Q: What does r²SCAN give for Li2PNO2 (space group Cmc21) (+1% biaxial strain in the (010) plane) (remark: doubtful)?
A: The hole conductivity effective mass (directional harmonic mean) is 5.226 m0.